A (100) slab of calcium cadmium fluoride (CaCdF4) [C2/m, #12] (6.2 Å slab) was studied in PBEsol+D3, where its theoretical smallest direct gap equals 4.506 eV.